Calculated properties

| Crystal | Space group | Case | Theory | Theoretical band-gap energy [eV] |
|---|---|---|---|---|
| La1 Pd4 Zn1 | Cmmm | -4.5% biaxial strain in the (100) plane | HISS | 0.00 |
| Mg3 Se4 Zn1 | Amm2 | +1% biaxial strain in the (010) plane | r²SCAN+D4 | 2.63 |